First-principles data

Q: What does r²SCAN+rVV10 give for polar orthorhombic HfO<sub>2</sub> (space group Pca2₁) ((001) orientation, -1% biaxial strain, uniform P reversal, SA pathway (O across the cation planes) via Pbcm)?
A: The V<sub>TS</sub> per cation is 32.00 Å^3 and the calculated band gap (at the transition state) is 4.9 eV.

Task: estimate the harmonic transition-state theory on RPBE//rev-vdW-DF2 result for the elementary step *NH → *H + *N on Mo(111).
Answer: log10 of the forward rate constant in s⁻¹ at 200 °C 6.9, log10 of the forward rate constant in s⁻¹ at 300 °C 8.0, log10 of the forward rate constant in s⁻¹ at 400 °C 8.8 and 300 °C reverse rate constant per site at unit coverages, log10(k/s⁻¹) 3.3

Q: What does scalar-relativistic r²SCAN give for the Br–Ag pair (neutral atoms, isolated) (lowest unrestricted SCF solution located)?
A: The total spin squared ⟨S²⟩ at an interatomic distance of 0.3 Å is 0.00, the total spin squared ⟨S²⟩ at an interatomic distance of 0.35 Å is 2.00, the total spin squared ⟨S²⟩ at an interatomic distance of 0.4 Å is 1.00, the total spin squared ⟨S²⟩ at an interatomic distance of 0.45 Å is 2.00, the total spin squared ⟨S²⟩ at an interatomic distance of 0.5 Å is 2.00 and the total spin squared ⟨S²⟩ at an interatomic distance of 0.6 Å is 2.00.

Q: What does ωB97M-V//r²SCAN+rVV10 give for the reaction Si-H* + B2H6 → Si-B2H5* + H2 (ligand exchange on a hydrogen-ended surface) on dimerized Si(100)-(2×1), θ(H) = 1 ML, one H on every dimer atom (A = 1.18 nm² per surface cell) (remark: not checked against measurements)?
A: The adsorption energy prior to reaction, negative for binding is -0.26 eV.

Task: estimate the r²SCAN+rVV10 result for the reaction MoO2Cl* → MoO2* + Cl* (further dissociation; following MoO2Cl2 → MoO2Cl* + Cl*; the grafted Mo is bonded to three Ru of the surface) on uncovered Ru(0001) surface (A = 1.01 nm² per surface cell) (remark: not checked against measurements).
Answer: reaction energy (negative = exothermic) 0.29 eV and ΔE to the best-site product found 0.23 eV

Q: What does harmonic transition-state theory on rev-vdW-DF2 give for the loss of one Br atom from adsorbed AlBr<sub>2</sub> to the Al/Sc-terminated Al<sub>3</sub>Sc(111) surface, leaving AlBr* and Br* (remark: this method missed its lab check on barriers)?
A: The log10 of the forward rate constant in s⁻¹ at 200 °C is 11.3, the log10 of the forward rate constant in s⁻¹ at 300 °C is 11.5, the log10 of the forward rate constant in s⁻¹ at 400 °C is 11.7 and the 300 °C reverse rate constant per site at unit coverages, log10(k/s⁻¹) is 10.1.

Task: estimate the transition-state theory on r²SCAN+rVV10 result for the reaction RuO4 → RuO4* (with its Ru=O added across a bond of the surface's Si, which opens) on a-SiO<sub>2</sub> with 4.1 F/nm² (1.45 nm² supercell, gas pressure 10 Pa) (remark: this method missed its lab check on sticking probabilities; a higher saddle may lie on the way; an unconfirmed saddle; one patch of a glass that a learned potential made; the slab has a lower form; with estimated vibrations).
Answer: Arrhenius parameter E<sub>a</sub> for the rate constant from the adsorbed state at 250 °C 1.01 eV, log10(A / s⁻¹) for the reaction from the adsorbed state at 250 °C 11.1, log10 of the rate constant from the adsorbed state in s⁻¹ at 250 °C 1.4 and log10(r<sub>fwd</sub> / s⁻¹) per site at 250 °C, reverse reaction neglected -5.6

Task: estimate the HISS result for S on O's site in alpha-Al2O3 [R-3c] (net spin 1 μB at charge +3 and 0 μB at charge +2, in a metastable form at charge +2) (remark: it has rearranged away from the named sites; one charge is never the lowest (negative U); one vibration describes it poorly; the carrier changes its orbital on the way; from an extrapolated curve; such barriers missed their lab check, and real ones can be far lower).
Answer: hole capture barrier E<sub>b</sub> (classical, CCD, initial charge state q = +2) 0.01 eV

Task: estimate the r²SCAN+rVV10//rev-vdW-DF2 result for an adlayer of dmap on Cu(111) (0.9 nm² cell, dmap: 1-dimethylamino-2-propoxide) (remark: not checked against measurements).
Answer: mean formation energy per adsorbate at 1.1 per nm², referenced to CH<sub>4</sub>(g), H<sub>2</sub>O(g), NH<sub>3</sub>(g) and H<sub>2</sub>(g) 3.73 eV, mean formation energy per adsorbate at 2.2 per nm², referenced to CH<sub>4</sub>(g), H<sub>2</sub>O(g), NH<sub>3</sub>(g) and H<sub>2</sub>(g) 4.07 eV, mean formation energy per adsorbate at 3.3 per nm², referenced to CH<sub>4</sub>(g), H<sub>2</sub>O(g), NH<sub>3</sub>(g) and H<sub>2</sub>(g) 4.32 eV and mean formation energy per adsorbate at 4.4 per nm², referenced to CH<sub>4</sub>(g), H<sub>2</sub>O(g), NH<sub>3</sub>(g) and H<sub>2</sub>(g) 4.60 eV

Task: estimate the r2SCAN result for a Ga atom (bonded to 4 O; 3.35 Å from the defect) at interstitial H (charge -1; as H on metal; nearest metals Zn at 1.7 Å, Zn at 1.8 Å, Ga at 3.3 Å, In at 3.5 Å and In at 3.6 Å) in amorphous InGaZnO4 of low density (5.24 g/cm³) (remark: not checked against measurements; a learned potential made the glass; usually not the lowest form at this charge; includes a lasting rearrangement of the glass; without the cell's charged background, about 0.2 eV higher per unit of positive charge; with the core hole its sign may differ).
Answer: ΔE<sub>B</sub>(Ga 1s, initial state) with respect to the pristine-film Ga average -0.07 eV and initial-state contribution to the Ga 1s binding energy shift, referenced to the same atom with no defect present -0.07 eV

Task: estimate the LAK on r²SCAN geometries result for Si<sub>3</sub>Ge (P-4m2) doped to a level of 2.5×10²⁰/cm³ by replacing 2.08% of its Ge with P (ordered alloy phase, periodic dopants in the neutral charge state, undoped r2SCAN lattice vectors, spin-orbit effects omitted) (remark: the same calculation in HSE06 missed its lab check).
Answer: optical effective mass along the c axis (undoped host, rigid bands, same electron concentration) 0.359 m₀ and basal-plane (⊥ c) electron conductivity mass of the pristine host under equivalent rigid-band n-type doping 0.515 m₀

Task: estimate the CCSD(T)//ωB97X-D3(BJ) result for dissociative electron ionisation of isolated SeO<sub>2</sub>F<sub>2</sub> to SeO<sub>2</sub>F⁺ + F + 2e⁻ (cation rearranged) (remark: not checked against measurements).
Answer: thermochemical threshold E<sub>th</sub>(0 K) 14.27 eV

Task: estimate the CCSD(T)//ωB97X-D3(BJ) result for the gas-phase dissociative ionization e⁻ + CoBr(CO) → CoBr + CO⁺ + 2 e⁻ (remark: not checked against measurements).
Answer: thermochemical threshold E<sub>th</sub>(0 K) 15.89 eV

Task: estimate the ωB97M-V//PBE0-D3(BJ) result for the gas-phase reaction InH2I → InH + HI (remark: not checked against measurements).
Answer: reaction enthalpy ΔH<sub>r</sub> at T = 298 K 152.0 kJ/mol, ΔG<sub>rxn</sub> at 298 K and 1 bar 117 kJ/mol, ΔG<sub>rxn</sub> at 500 K and 1 bar 93 kJ/mol and ΔG<sub>rxn</sub> at 700 K and 1 bar 69 kJ/mol

Q: What does transition-state theory on optB88-vdW//r²SCAN+rVV10 give for the reaction MoF6 → MoF5* + F* at a full inhibitor layer of 3-hexyne (bound by hexyne → C6H9* + ½ H2; 2.8 per nm²) on bare TiN(100) slab (1.78 nm² supercell, gas pressure 10 Pa) (remark: not checked against measurements; its electronic state is in doubt; no saddle was found; the product can fall back, so it assumes a further step that takes 1 s; the products lie above the transition state; with estimated vibrations)?
A: The base-10 logarithm of the per-site net rate in s⁻¹ at 250 °C, assuming no competing reactions is 0.1, the base-10 logarithm of the per-site net rate in s⁻¹ at 400 °C, assuming no competing reactions is 0.0 and the base-10 logarithm of the per-site net rate in s⁻¹ at 550 °C, assuming no competing reactions is 0.0.

Task: estimate the r2SCAN result for an In atom (bonded to 6 O; to 7 O without the defect; 3.23 Å from the defect) at interstitial H (charge -1; as a hydroxyl; nearest metals In at 2.3 Å, Zn at 2.4 Å, In at 2.5 Å, Zn at 2.5 Å and In at 2.7 Å) in amorphous In-Ga-Zn oxide (In:Ga:Zn = 4:1:1) (remark: such values missed their lab check, which had only other elements; a learned potential made the glass; it may ionize in a larger cell; metals trap two of the electrons, and in HSE06 such forms are almost never as stable as charge +1).
Answer: ¹¹⁵In nuclear quadrupole coupling constant (C_Q) 158 MHz and electric field gradient asymmetry parameter 0.83